Computed values

monoclinic Ga2InCu3Te6 in Cm, No. 8 was studied in PBEsol+D3 (remark: doubtful: it includes the strain energy of another functional's geometry), where its enthalpy of mixing ΔH_mix from the R3m end members CuGaTe2 and CuInTe2 equals -0.611 meV atom⁻¹.